DFT results

amorphous GaZnO_x (Ga/Zn = 1/2), Ga atom (neighbours O at 1.81, 1.82, 1.89 and 1.94 Å; nearest metal Zn at 2.86 Å; 3.39 Å from the defect) at an O vacancy holding one H (charge 0; as H on metal; the missing O was bonded to 2 Ga and 1 Zn; nearest metals Zn at 1.6 Å, Ga at 2.0 Å, Ga at 2.6 Å, Ga at 3.2 Å and Zn at 3.2 Å) by r²SCAN (remark: not checked against measurements; a learned potential made the glass; it may ionize in a larger cell; this method's Ga and In couplings were 30 to 70% too small in two measured radicals; the isotropic part lacks core polarization; this form is never the stable one in HSE06) → isotropic component of the ⁶⁹Ga hyperfine coupling tensor 69.5 MHz, ⁶⁹Ga hyperfine tensor eigenvalue closest to zero 66.7 MHz, intermediate-magnitude ⁶⁹Ga A-tensor principal component 67.2 MHz, ⁶⁹Ga hyperfine principal value (largest in magnitude) 74.7 MHz
amorphous Ga-Zn oxide (Ga:Zn = 5:1), Zn atom (bonded to 4 O; 3.19 Å from the defect) at interstitial H (charge -1; as H on metal; nearest metals Ga at 1.5 Å, Zn at 2.1 Å, Ga at 2.5 Å, Ga at 2.8 Å and Ga at 2.9 Å) by r²SCAN (remark: not checked against measurements; a learned potential made the glass; usually not the lowest form at this charge; without the cell's charged background, about 0.2 eV higher per unit of positive charge; with the core hole its sign may differ) → initial-state Zn 1s binding energy relative to the average for zinc in the defect-free film -0.27 eV, initial-state ΔBE(Zn 1s) vs. the same atom without the defect 0.19 eV
homogeneous gas-phase silylation step NiCl2 + SiHCl3 → Ni(SiCl3)Cl + HCl by ωB97M-V//ωB97X-D3(BJ) (ωB97X-V for some structures) (remark: not checked against measurements; the saddle lies below the separated products) → activation enthalpy ΔH‡ at 298 K for the singlet pathway from isolated reactants 90.7 kJ mol⁻¹
planar-constrained hexagonal h-AlN doped with Zr on 6.25% of cation sites and charge-balanced by 2.08% cation vacancies, clamped to the wurtzite phase's (0001) plane at +2% biaxial strain, one quasi-random Al44Zr3N48 cell by HSE06 on r²SCAN+rVV10 geometries (remark: not checked against measurements) → energy relative to the wurtzite film 196.7 meV per formula unit
splitting of surface-bound NiCl2 into surface-bound NiCl and Cl on the Ni/Si-terminated (111) face of NiSi already carrying 5.2 CH3 adsorbates per square nanometer, 1.16 nm² cell by r²SCAN+rVV10//rev-vdW-DF2 (remark: the same calculation in rev-vdW-DF2 missed its lab check on clean surfaces' barriers; the barrier may be too high, as the path starts above the reactants' lowest state; the layer rearranges into a higher form than its reference, and a lower one may exist) → E_a,rev (from separately adsorbed products) 0.94 eV, transition-state energy referenced to the vapor-phase reactant -2.23 eV, TS energy shift, covered minus clean surface, gas-referenced 1.57 eV
GaAs(110) fully covered with Ga–OH and As–H groups (one adsorbate per top-layer Ga or As), band of the bend of OH bonded to Ga (the lower in wavenumber of 2 such; 2 modes per cell) at the reacting site after the step O-H* + MoO2Cl2 → O-MoO2Cl* + HCl, 1.4 nm² cell by rev-vdW-DF2 (remark: not checked against measurements; the product may have lower forms) → infrared intensity per cell for polarization perpendicular to the surface 5.7 km/mol
m-ZrO2, As(O) center, on the O site with 3 Zr neighbours at a mean 2.09 Å, net spin 1 μB at charge +6 and 0 μB at charge +5, in a metastable form at charge +5 by HISS (remark: it has rearranged away from the named sites; one charge is never the lowest (negative U); an unsure charge correction; such values missed their lab check) → emission FWHM at 0 K for electron capture in charge state +6 0.61 eV
monoclinic HfO2 (P21/c), Sc on Hf's site next to interstitial Cu, net spin 1 μB at charge -1 and 0 μB at charge -2 by DD-r²SCAN (remark: one charge is never the lowest (negative U); such values missed their lab check) → relaxation energy in charge state -1, from the equilibrium geometry of charge state -2 1.02 eV, electron–phonon coupling strength (Huang–Rhys factor) in charge state -1, from the geometry of charge state -2 28, 1D effective phonon energy ħΩ, charge -1, -1/-2 CCD 30 meV, relaxation energy in charge state -2, from the equilibrium geometry of charge state -1 0.97 eV, electron–phonon coupling strength (Huang–Rhys factor) in charge state -2, from the geometry of charge state -1 25, 1D effective phonon energy ħΩ, charge -2, -1/-2 CCD 32 meV
VN (P-6m2), Ti migration by the vacancy mechanism, on V's site, paired with a vacancy of V, rich limits set by the pure elements or spontaneous vacancies, ignoring other compounds by RPBE on r²SCAN geometries (remark: the same calculation in r2SCAN missed its lab check; diffusion in real samples may be far faster) → Q with thermal equilibrium vacancies (V-rich limit) 6.15 eV, Q with thermal equilibrium vacancies (N-rich limit) 4.20 eV
anatase TiO2 (I41/amd), Zn on Ti's site, net spin 1 μB at charge -1 and 0 μB at charge -2 by HISS (remark: one charge is never the lowest (negative U); such values missed their lab check) → relaxation energy in charge state -1, from the equilibrium geometry of charge state -2 1.64 eV, electron–phonon coupling strength (Huang–Rhys factor) in charge state -1, from the geometry of charge state -2 37, 1D effective phonon energy ħΩ, charge -1, -1/-2 CCD 40 meV, relaxation energy in charge state -2, from the equilibrium geometry of charge state -1 1.74 eV, electron–phonon coupling strength (Huang–Rhys factor) in charge state -2, from the geometry of charge state -1 36, 1D effective phonon energy ħΩ, charge -2, -1/-2 CCD 45 meV
short-circuited Ru(0001)/Pca2_1-HfO2(111)/Ru(0001) heterostructure, 6 cation planes thick, hcp Ru strained to fit the film, abrupt single-domain model, polarization counted from cubic fluorite, with 1 O added for each outermost cation at its top interface, polarized away from the top interface by r²SCAN+rVV10 (remark: the same calculation in HSE06 missed its lab check) → electron barrier height for polarization directed away from the interface 3.00 eV, conduction-band offset from the electrode Fermi level (P toward the interface) 2.32 eV, hole injection barrier at the electrode from which the polarization points away 1.87 eV, hole injection barrier at the electrode to which the polarization points 2.55 eV
CH3CH2CHCH2 adsorbate on Ir(100) by r²SCAN+rVV10//rev-vdW-DF2 (remark: the same calculation in rev-vdW-DF2 missed its lab check) → adsorption energy, with more negative values meaning stronger binding -2.07 eV, formation energy relative to CH4(g) and H2(g) 1.83 eV
reaction intermediate for cleavage of the Ti–O bond in Ti(OH)3-OTi(OH)3 (TiO2 cluster model) by HF in aqueous solution, 4 further explicit waters, etchant at 1 mol/L, a path on which the metal first binds the new group; at this point: with the bond whole and a new group other than water on the metal by ωB97M-V/SMD//B3LYP-D4 → Wiberg bond order between the central Ti and the leaving O 1.24, partial charge on the central Ti from IAO population analysis 1.49 e, q_IAO(leaving O) -0.71 e, Wiberg bond index of the newly formed Ti–F bond 0.63
short-circuited Au/BaTiO3/Au heterostructure (tetragonal P4mm film, all layers (001)-oriented), 17 cation planes thick, ending in BaO, fcc Au strained to fit the film, abrupt single-domain model by PBEsol in Quantum ESPRESSO on r²SCAN+rVV10 geometries (remark: not checked against measurements) → electric field in the film perpendicular to the interfaces (positive in the polarisation direction) -1.3 MV/cm
interstitial O near the interface of amorphous ZrO2 on amorphous Al2O3, 5.5 Å into the amorphous Al2O3 from interface 1, bonded to 2 Al + 1 O at charge 0, bonded to 4 Al at charge -2, Fermi level at the VBM of amorphous ZrO2, against O2 molecules by HISS (remark: one site in one model; includes a wider rearrangement of the stack; not checked against measurements) → formation energy of the -1 charge state 3.74 eV, formation energy of the -2 charge state 6.00 eV
TS1 for hydrolysis of the Si-N bond by water in the silicon nitride cluster Si(NH2)2(OH)-NHSiH3, aqueous, 6 further explicit waters, in pure water, associative path; at this point: Si-O forms by ωB97M-V/SMD//B3LYP-D4 → Wiberg bond order between the central Si and the leaving N 0.76, partial charge on the central Si from IAO population analysis 1.75 e, q_IAO(leaving N) -1.19 e, Wiberg bond index of the forming Si–O bond 0.18
β-Si3N4 (0001) surface with NH2 and NH densities of 6.0 and 6.0 nm⁻², respectively, reaction N-SiH2(NEt2)* + NH2 → N-SiH2(NH2)* + NEt2 (ligand's substitution by a radical; following N-H* + SiH2(NEt2)2 → N-SiH2(NEt2)* + HNEt2; the grafted Si is bonded to one NH of the surface), 1.50 nm² cell by HSE06-D3(BJ)//r²SCAN+rVV10 (remark: not checked against measurements) → activation energy from the start of the reaction path 0.26 eV, energy of the transition state above the separated reactants -0.03 eV, activation energy of the reverse reaction starting from the adsorbed products 0.77 eV, overall activation energy, largest rise from any state to a later one, with desorption included 0.29 eV
polar Pca2₁ phase of HfO2 with 12.5 cat.% Al and 6.25 cat.% W, stress-free, one quasi-random Hf26Al4W2O64 cell by r²SCAN+rVV10 → mean Born charge of aluminum 3.45 e, mean Born charge of hafnium 5.19 e, mean Born charge of tungsten 6.60 e, mean Born charge of oxygen -2.53 e
near-surface S out-diffusion in C54-TiSi2(111) (Si-terminated), axes a < b < c, 1.5 S atoms/nm², from its most stable site 2.15 to 4.3 Å deep to that up to 2.15 Å deep by r²SCAN+rVV10 on rescaled rev-vdW-DF2 geometries (remark: not checked against measurements; the clean surface is partly reconstructed; metastable, as a structure with a displaced host atom lies over 1 eV lower; the saddle leads to a state with a displaced host atom; not the effective barrier, as the route passes a lower minimum that would trap the atom) → saddle-point energy relative to the initial site, ZPE not included 0.07 eV
clean InP(110) slab, band of the symmetric C-H stretch of CH3 bonded to Si (3 modes per cell) at the reacting site after the step SiMe3(NMe2) → SiMe3* + NMe2*, 1.5 nm² cell by PBEsol (remark: not checked against measurements; the product may have lower forms) → infrared intensity per cell for polarization perpendicular to the surface 2.1 km/mol
the product complex of the gas-phase abstraction HfF4 + SiCl3 → HfF3 + SiCl3F, doublet by ωB97X-D3(BJ) → entropy difference ΔS vs. free reactants (298 K, 1 bar) -155.3 J/(mol K), hafnium–chlorine interatomic distance (shorter additional reactant–reactant bond) 2.54 Å, MBO(Hf–Cl) for the shorter additional inter-reactant bond 0.61, Hf···Cl separation in the longer of the additional bonds joining the reactants 2.80 Å, Mayer bond order of the longer additional Hf-Cl bond between the two reactants 0.28, Hirshfeld fragment charge (first reactant) -0.13 e
one chlorine atom on free-standing monolayer hexagonal BN with a four-atom pore made by removing one B and its three neighbours, at the transition state for passing through by r²SCAN+rVV10 (remark: bonds of the sheet break open) → net spin moment 1 Bohr magnetons
the gas-phase dissociative ionization e⁻ + WF6(thf) → WF6⁺ + THF + 2 e⁻, thf: tetrahydrofuran by r²SCAN-D4//ωB97X-D3(BJ) (remark: not checked against measurements) → 0 K thermochemical limit for the reaction 13.99 eV
a free-standing (110) film of 8 cation layers cut from cubic (fluorite, Fm-3m) CeO2, at +2% biaxial strain, bare by r²SCAN+rVV10 (remark: not checked against measurements) → surface energy (mean of both faces, relative to the equally strained crystal) 1.43 J m-2, energy relative to the bulk cubic (fluorite, Fm-3m) phase without strain 512.6 meV per cation, energy of the equally strained crystal that it was cut from relative to the bulk cubic (fluorite, Fm-3m) phase without strain 28.9 meV per cation, vacuum-level difference ΔE_vac between the two sides (absolute value) 0.00 eV